r²SCAN gives rhombohedral magnesium hafnium zirconium nitride Mg₂HfZrN₄ (R3̄m) a formation energy of -1.63 eV/atom.

r2SCAN+rVV10 gives Cs3Ga2BTe2S4 (C2/c) a formation energy of -1.01 eV/atom.

r²SCAN predicts that orthorhombic tantalum gallium silicide Ta₃Ga₂Si₄ (Fddd) has a formation energy of -0.37 eV/atom.

r²SCAN predicts that orthorhombic Ti₂W₁₁Al intermetallic (Cmmm) (treated as non-magnetic) has a formation energy of -0.02 eV/atom.

r2SCANh predicts that triclinic BaMg₅Nb₅O₁₇(PO₄) (P1) (treated as non-magnetic) has a formation energy of -2.93 eV/atom.

r2SCAN+U predicts that ZnFe5O9 (P21/c) has a formation energy of -1.60 eV/atom.

r²SCAN predicts that rhombohedral calcium gadolinium terbium nitride CaGd₃Tb₄N₈ (R3̄m) has a formation energy of -1.71 eV/atom.

r²SCAN predicts that rhombohedral thallium bismuth selenide Tl₃BiSe₃ (R3m) has a formation energy of -0.43 eV/atom.

r²SCAN predicts that Lu2Mg3O6 (Cmc21) has a formation energy of -3.29 eV/atom.

r2SCAN+rVV10 gives monoclinic Ba₆Hf₃O₁₀(O₂)₂ (C2/c) a formation energy of -3.24 eV/atom.

HSE06+D3 gives rhombohedral ZnAlPS (R3m) a formation energy of -0.83 eV/atom.

r²SCAN predicts that orthorhombic lanthanum bismuth aluminum oxide LaBiAl₂O₆ (Cmc2₁) has a formation energy of -2.93 eV/atom.

r²SCAN predicts that LuZr2As3 (R-3m) has a formation energy of -1.43 eV/atom.

r²SCAN predicts that orthorhombic ScAsS (Cmce) has a formation energy of -1.51 eV/atom.

r2SCAN+rVV10 predicts that tetragonal AgHgCd₃₅Te₂₄Se₁₂ (P4̄m2) (treated as non-magnetic) has a formation energy of -0.53 eV/atom.

r²SCAN predicts that HfZr2Ag2N2 (R-3m) has a formation energy of -1.05 eV/atom.